We ran r2SCAN on MnFeVO5 (space group C2/c) and found that its mass per unit volume is 4.08 g/cm3, its energy above the lowest-energy combination of other phases is 52 meV per atom and its cohesion energy is 5.49 eV atom⁻¹.

When Li2ScInBr6 (space group Cmc21) is calculated with r2SCAN+rVV10, the mass per unit volume is 4.03 g/cm3, the energy above the lowest-energy combination of other phases is 34 meV per atom and the cohesion energy is 3.49 eV atom⁻¹.

When AlVO₄ (aluminium vanadate) (space group #216) is calculated with r2SCAN, the mass per unit volume is 1.88 g/cm3, the energy above the lowest-energy combination of other phases is 40 meV per atom and the cohesion energy is 6.09 eV atom⁻¹.

We ran r2SCAN+U on VTcCl₆ (vanadium technetium chloride) (space group #146) and found that its mass per unit volume is 3.08 g/cm3 and its energy above the lowest-energy combination of other phases is -41 meV per atom.

When Mn2B (Fddd) is measured, the density is 7.19 g/cm³ (orthorhombic, FeCrB type, single crystal, X-ray diffraction). We ran PBE on orthorhombic Mn2B (space group Fddd) and found that its mass per unit volume is 7.54 g/cm3, its energy above the lowest-energy combination of other phases is -47 meV per atom, its cohesion energy is 5.09 eV atom⁻¹ and its DOS at the Fermi level is 0.61 per eV per atom.

When FeTaV₂O₈ (iron tantalum vanadium oxide) (space group #8) is calculated with r2SCAN+U, the mass per unit volume is 5.28 g/cm3.

We ran PBE on ErOBr (space group #129) and found that its mass per unit volume is 6.35 g/cm3 and its energy above the lowest-energy combination of other phases is -59 meV per atom.

We ran r2SCAN+rVV10 on Ac₂NCl₃ (space group #72) and found that its mass per unit volume is 6.02 g/cm3 and its cohesion energy is 5.33 eV atom⁻¹.